DFT results

InAlO3 (Pnma), (100) surface, 5.2 Å film by HISS+SOC -> ionisation energy 7.87 eV
K2NaGaAs2, (010) film, about 7 Å thick, with Rb for the outermost K by r2SCAN -> ionisation energy 1.81 eV